[HSE06] Ni3Cu3Ga2 [Pmmm], -3% isotropic strain within the (010) plane: electronic density of states near the Fermi level (within about 0.2 eV) = 0.192 states/eV per atom
[AM05] Zn4SSe3 [Amm2], -1.5% uniaxial strain along [010]: electron band mass = 0.12 m₀
[HSE06+BSE] SiHBr3 [P6_3]: lowest direct exciton binding energy = 2.136 eV, lowest optically allowed excitonic transition energy = 4.165 eV, refractive index n at 589 nm with electron-hole interaction = 1.857
[HSE06] CaLaRu4Ge4 [P4/mmm]: formation enthalpy = -0.72 eV atom⁻¹